DFT results

formula & space group & system & functional & remark & result \\
\hline
wurtzite gallium mononitride & P6$_{3}$mc & pair made of Ge incorporated on the Ga sublattice and P incorporated on the N sublattice, charge +1, atom: N with 1 Ge at 1.88 Å and 3 Ga at 1.96 to 2.00 Å, 1.9 Å from the defect & r2SCAN & - & ground-state Bader charge of N -1.60 e; Bader charge difference Δq of N (defective minus pristine crystal) 0.01 e \\
tetragonal (P42/nmc) HfO2 with Si on 6.25% of the cation sites and uncompensated vacancies on 3.12% of the O sites & - & stress-free, one quasi-random Hf30Si2O62 cell & PBEsol & not checked against measurements & min(a$_{pc}$, b$_{pc}$, c$_{pc}$) 5.013 Å; intermediate pseudocubic lattice parameter 5.033 Å; longest pseudocubic axis 5.170 Å \\
Si$_{3}$N$_{4}$ (amorphous, 4.3 NH$_{2}$ + 4.3 NH per nm²) & - & C atom (in C9H10O2Ru; bonded to O and Ru, and to N of the surface) of reacted RuCpEt(CO)2 (inserted into a surface Si-N bond), coverage 0.86 per nm² & r²SCAN+rVV10 & one small patch, and a learned potential made the glass; the surface is metastable, as it has a lower form; other products may be lower & C–O bond length 1.33 Å; C–Ru bond length 1.95 Å; d(C–N_surf) 1.35 Å; Δz above the uppermost heavy atom of the adsorbate-free surface 0.2 Å \\
rutile magnesium difluoride & - & Sb incorporated on the Mg sublattice & HSE06 & the host's gap may be too narrow & (-2/-3) thermodynamic transition level above the valence band edge 8.87 eV; (-2/-3) thermodynamic transition level below the conduction band edge 0.60 eV \\
C$_{2}$H$_{6}$ adsorbed on the Pt(111) surface & - & - & optB88-vdW//rev-vdW-DF2 & the same calculation in rev-vdW-DF2 missed its lab check on binding energies & adsorption free energy in the harmonic approximation at 200 °C and 10 Pa 0.61 eV; adsorption free energy in the harmonic approximation at 300 °C and 10 Pa 0.80 eV; adsorption free energy in the harmonic approximation at 400 °C and 10 Pa 0.98 eV \\
non-crystalline In-Ga oxide of metal composition In:Ga = 1:1 & - & O atom (neighbours Ga at 1.84 Å (which has 4 O), In at 2.15 Å (5 O), In at 2.18 Å (6 O)), defect-free, quenched sample 3, 1 eV broadening, energy scale calibrated to ZnO's measured peak & LAK with a full core hole on r²SCAN geometries & such values missed their lab check; a learned potential made the glass & O K-edge absorption threshold (taken at a cross-section of 0.25 Mb) 531.40 eV; centroid energy of the O K-edge absorption spectrum between 528 and 548 eV 538.40 eV; 1st peak energy in O K-XANES (of 3 peaks) 532.8 eV; E$_{peak}$ (O K-edge XAS, 2nd of 3 peaks) 536.0 eV; O K-edge XANES peak position (peak 3 of 3) 541.6 eV \\
B2 ScCd & - & r2SCAN structure & r²SCAN + spin-orbit coupling & - & ρλ at constant λ 11.9 ×10⁻¹⁶ Ω m² \\
interstitial O in amorphous In-Ga-Zn oxide (In:Ga:Zn = 10:1:1) & - & charge 0, as a peroxide ion, with O bonded to Zn at 2.00 Å, In at 2.14 Å, and O bonded to In at 2.17 Å, In at 2.41 Å & r2SCAN & a learned potential made the glass & internuclear separation of the bonded O–O pair 1.494 Å; highest harmonic vibrational frequency of the defect atoms (host fixed) 858 cm-1; mean Bader charge on those oxygen atoms -0.70 e \\
cubic diamond (carbon) & - & As–vacancy pair, charge +1, spin 1, about D3d symmetry, nucleus: C with 4 C at 1.51 to 1.56 Å, 1.51 Å from the atom with the most spin, mean of 12 alike & r²SCAN on HSE06 geometries & in a test radical the isotropic part was over 25% off the all-electron value & ¹³C isotropic hyperfine parameter a$_{iso}$ -2.15 MHz; dipolar ¹³C hyperfine coupling constant T (A∥ = a$_{iso}$ + 2T) 1.00 MHz \\
Mn at the coincidence interface of Mo(110) with bcc Ta(110) & - & one solute atom per 0.63 nm², matched at 9:8 surface cells, rotated by 19.5°, Ta strained by 1.1% and 1.1% & PBEsol & the same calculation in r2SCAN missed its lab check; an idealized interface, with no sites tried inside the Ta; an atom of the conductor has entered the other material & Rice-Wang change in work of separation per solute atom, solute on the Ta fracture surface (negative if embrittling) -0.10 eV \\
Al7BN8 & Cm & In on Al's site, an ordered alloy, on the 4b site with 4 N neighbours at a mean 1.90 Å & HSE06 & a charge may not be stable; the carriers may be the host's own; the host's gap may be too narrow & (0/-1) thermodynamic transition level above the valence band edge 4.69 eV; (0/-1) thermodynamic transition level below the conduction band edge 0.37 eV; (-1/-2) thermodynamic transition level above the valence band edge 4.76 eV; (-1/-2) thermodynamic transition level below the conduction band edge 0.29 eV \\
gaseous RuBr3 & - & name: ruthenium tribromide & ωB97M-V//ωB97X-D3(BJ) & - & ground-state spin multiplicity (2S + 1) 4 \\
monoclinic hafnium(IV) oxide & - & La incorporated on the Hf sublattice, net spin 3 μB at charge +2 and 2 μB at charge +1 & HSE06 & the same atoms are lower as another defect; such energies were too low in their lab check & vertical luminescence energy for conduction-band electron capture, initial defect charge +2 4.23 eV \\
GaAs(110), with one OH on each top Ga and one H on each top As & - & etch step *Ga + *OH + HF(g) + H2O(g) → *Ga-F + H2O(g) + H2O(g) (HF turning OH into H2O, with H2O as the proton's relay), 1.35 nm² cell & r²SCAN+rVV10 & not checked against measurements; the surface is metastable, as it has a lower form & coadsorption energy of the two molecules before reaction (negative = bound) -1.42 eV; net reaction energy including product desorption, relative to the separated reactants -0.11 eV; minimum ΔE$_{rxn}$ over the sites sampled (separated reactants → separated products) -0.40 eV; ΔE from separated reactants to adsorbed products, prior to desorption -1.65 eV \\
WF$_{6}$ adsorbed on the clean, buckled-dimer Ge(100)-p(2×2) surface & - & coverage 0.78 per nm², intact & RPA@PBEsol//r²SCAN+rVV10 & not checked against measurements; partly dissociated, with a bond stretched by over 18% & E$_{slab}$+ads − E$_{slab}$ − E$_{ads}$,free -0.61 eV \\
wurtzite AlN with Gd on 25% of the cation sites & - & stress-free, one quasi-random Al36Gd12N48 cell, lowest unconstrained path found for polarization reversal in 48 formula units & r²SCAN+rVV10 & 4f levels left out & V$_{TS}$ per cation 24.76 Å^3; c/a (TS) 1.605; calculated bandgap energy (at the transition state) 2.84 eV \\
amorphous InGaZnO$_{4}$ (a-InGaZnO$_{4}$) & - & O atom (of a hydroxyl; neighbours Ga at 1.88 Å (which has 4 O), Zn at 2.28 Å (5 O), In at 2.31 Å (3 O); H at 1.021 Å; 1.02 Å from the defect) at interstitial H (charge -1; as a hydroxyl; nearest metals Ga at 2.3 Å, Ga at 2.5 Å, Zn at 2.8 Å, In at 2.9 Å and In at 3.0 Å) & r2SCAN & such values missed their lab check; a learned potential made the glass; it may ionize in a larger cell; metals trap two of the electrons, and in HSE06 such forms are almost never as stable as charge +1; includes a lasting rearrangement of the glass & C_Q (e²qQ/h) of ¹⁷O -3.89 MHz; EFG tensor asymmetry 0.54 \\
fluorinated wurtzite ZnO(10-10), with 11.9 F per nm² & - & reaction Zn(HCOO)* + F* + HCOOH(g) → Zn(HCOO)2* + HF(g) at a top Zn atom (originally bonded to 4 F and 1 O), 1.34 nm² cell & rev-vdW-DF2//r²SCAN+rVV10 & not checked against measurements; the surface is metastable, as it has a lower form & reaction energy of the ligand uptake step -0.42 eV \\
fourth transition state in the aqueous cleavage of the Si-O bond of Si(OH)2F-OSiH3 (a cluster model of SiO2) by water & - & 3 further explicit waters, in pure water, associative path; at this point: Si-O breaks & B3LYP-D4/C-PCM & - & Si(central)–O(leaving) bond length 2.221 Å; imaginary frequency magnitude 137 cm-1 \\
AlN (wurtzite), Y content 16.7% of cation sites & - & (0001) film at -3% biaxial strain, one quasi-random Al40Y8N48 cell & r²SCAN+rVV10 & this method missed its lab check & in-plane optical dielectric constant (perpendicular to c) 4.70; ε$_{∞}$,∥ 4.89 \\
interface-adjacent H interstitial in the Al$_{2}$O$_{3}$/GaN(0001) heterostructure & - & 0.8 Å into the GaN from interface 2, the N face, (000-1), of GaN against Al2O3, bonded to 1 N at charge +1, bonded to 3 Al at charge -1 & HSE06 & one site in one model; the H stays a proton, with its electrons on the stack's own atoms; this method missed its lab check & isotropic HFCC (69Ga) of the atom with the largest spin population, charge state 0 2015.1 MHz \\
bare NiAl (110) substrate & - & surface Al atom (bonded to 6 Ni and 4 Al, and to N of the adsorbate; level with the adsorbate-free surface's top heavy atom; one of 2 alike) beside adsorbed atomic N, coverage 1.08 per nm² & r²SCAN ΔSCF on r²SCAN+rVV10 geometries & its lab check passed, but had no case like this; a bond of the surface opens & aluminum 2p3/2 core-electron binding energy shift (ΔCEBE) from the same level in the substrate 0.49 eV; initial-state part of BE(Al 2p3/2) − BE(substrate Al 2p3/2) 0.60 eV; relaxation contribution to the Al 2p3/2 chemical shift with respect to the substrate peak -0.11 eV \\
gas-phase reaction (MgF$_{2}$)2 → 2 MgF$_{2}$ & - & - & B2GP-PLYP-D3(BJ)//ωB97X-D3(BJ) & not checked against measurements & bond strength (BDE, 0 K) 2.61 eV \\
gaseous Sn(CH2Ph)Cl3⁻ & - & doublet, anion of: (benzyl)trichlorotin & ωB97X-D3(BJ) & - & Hirshfeld atomic charge of Sn 0.35 e; Hirshfeld charge on the benzyl ligand -0.28 e; lowest Hirshfeld partial charge on any Cl atom -0.38 e; most positive Hirshfeld charge on a single Cl atom -0.32 e; Hirshfeld ρ$_{s}$(Sn) 0.49; Hirshfeld spin population on the benzyl ligand 0.09 \\
an isolated pair of neutral K atoms & - & lowest electronic state found, relative to the separate atoms & scalar-relativistic r²SCAN & not checked against measurements & interaction potential at an internuclear distance of 3 Å 0.078 eV; interaction potential at an internuclear distance of 3.25 Å -0.139 eV \\
ionizing electron–HfCl$_{4}$(C$_{2}$H$_{4}$) collision in the gas phase that yields the HfCl$_{4}$ cation, a neutral C$_{2}$H$_{4}$ fragment and 2 free electrons & - & - & B2GP-PLYP-D3(BJ)//ωB97X-D3(BJ) & not checked against measurements & reaction threshold energy from thermochemistry at 0 K 11.65 eV \\
non-crystalline Ga-Zn oxide of metal composition Ga:Zn = 1:5 & - & O atom (bonded to 1 Ga and 3 Zn at 1.86 to 2.14 Å), defect-free, quenched sample 2 & HSE06 on r²SCAN geometries & such values missed their lab check; a learned potential made the glass; the sign means little, as η is near 1 & C_Q (e²qQ/h) of ¹⁷O 3.07 MHz \\
GaN (wurtzite), Y content 33.3% of cation sites & - & (0001) film at -1% biaxial strain, one quasi-random Ga32Y16N48 cell, single domain & LDA & the same calculation in r2SCAN+rVV10 missed its lab check & effective thin-film piezoelectric coefficient d$_{33}$,f (substrate-clamped, along the surface normal) 7.53 pm/V \\
Al-doped SiGe (F-43m, 6.25% of Si sites substituted, 1.5×10²¹ cm⁻³) & - & ordered alloy, periodic array of neutral dopants, at the undoped r2SCAN lattice, no spin-orbit coupling & r2SCAN & not checked against measurements & E$_{F}$ depth below E$_{V}$ (undoped host in the RBA, same hole density p) 0.451 eV; DOS at the Fermi level in the rigid-band approximation (undoped host, same hole density) 5.5e+21 per eV per cm³ \\
gaseous SnMe2Br2 & - & name: dibromodimethyltin & ωB97M-V without VV10//ωB97X-D3(BJ) & not checked against measurements & orientationally averaged static electronic polarizability 16.2 Å^3 \\
gaseous [Ga(OEt)]2 & - & - & PBE0-D3(BJ) & - & dipole moment 0.22 D; highest occupied molecular orbital eigenvalue, ε$_{HOMO}$ -5.77 eV; calculated HOMO–LUMO gap 4.95 eV; ZPE 368.5 kJ mol⁻¹; standard absolute molar entropy, 298 K 459 J/(mol K); strongest IR band position (harmonic) 468 cm-1 \\
gaseous toluene & - & - & ωB97X-D3(BJ) & - & shortest C–H bond 1.095 Å; max. C-H bond distance 1.103 Å; shortest C–C bond distance 1.396 Å; d$_{max}$(C–C bond) 1.511 Å \\